amorphous-phase InGaZnO$_4$, O atom (bonded to 1 In, 1 Ga and 1 Zn; 2.11 Å from the defect) at an O vacancy (charge +2; the missing O was bonded to 2 In and 2 Zn; nearest metals Zn at 2.2 Å, In at 2.4 Å, In at 2.4 Å, Ga at 3.0 Å and Zn at 3.5 Å)
functional: HSE06 on r2SCAN geometries
remark: such values missed their lab check; a learned potential made the glass; includes a lasting rearrangement of the glass
nuclear quadrupole coupling constant C_Q of ¹⁷O: 3.80 MHz